Simulation summary

(101) face of alpha-cristobalite SiO$_{2}$ carrying 4.9 hydroxyls per square nanometre as single silanols, C atom (in CH3; bonded to 3 H, and to Si of the surface) of reacted GaMe (split into GaHO (with OH from the slab, with no bond to the surface) and CH3 (on Si)), at a coverage of 0.61/nm²
functional: r2SCAN ΔSCF on r2SCAN+rVV10 geometries
remark: its lab check passed, but had no case like this; other products may be lower
C 1s BE (vs. E$_{vac}$ of the adsorbate-free surface, one-point calibration to experiment): 289.76 eV